Calculated properties

DFT (r2SCAN) predicts that In3GaO6 in Ia-3, no. 206 has a theoretical VBM–CBM gap of 1.78 eV.

Meep, on r2SCAN+U with the gap of HSE06 gives NaV2O4 in Pmmn, no. 59 a wire-grid polarizer extinction ratio at 248 nm of 7.2 dB and a TM transmittance of the wire-grid polarizer at 248 nm of 77 %.

DFT (r2SCAN) predicts that Sr3Co(CN)3 in P63/m, no. 176 has a κ_L along a at room temperature (BTE, r2SCAN) of 1.81 W/mK, a b-axis κ_l at room temperature obtained by solving the BTE with the r²SCAN functional of 1.81 W/mK, a c-axis phonon thermal conductivity κ_ph at room temperature (Boltzmann transport equation, r²SCAN meta-GGA) of 3.26 W/mK, a Λ_50 at room temperature (phonon BTE, r2SCAN) of 25.3 nm, a direction-averaged phonon thermal conductivity of the isotopically pure crystal at room temperature from the Boltzmann transport equation with r2SCAN of 2.30 W/mK and a Γ_4ph/Γ_total of heat-carrying phonons at room temperature (r2SCAN, BTE) of 28.4 %.

DFT (r2SCAN) gives Zr4SiN2 in Cmcm, no. 63 a ρ(300 K) for 8 nm × 8 nm wire (r2SCAN, SOC-corrected where applicable) of 56.5 micro-ohm cm, an electron Drude lifetime τ_D at room temperature from r2SCAN, with spin–orbit correction if any of 8.7 fs, a ρ_ph(77 K) from Ziman's formula (r2SCAN, with any SOC correction) of 7.38 micro-ohm cm, a plasma frequency (r2SCAN, with any SOC correction) of 2.88 eV, a (1/ρ)(dρ/dT) of the phonon-limited resistivity at room temperature in r2SCAN with any SOC correction of 0.407 % per K and a maximum-to-minimum directional resistivity ratio from r2SCAN with any spin-orbit coupling correction of 2.80.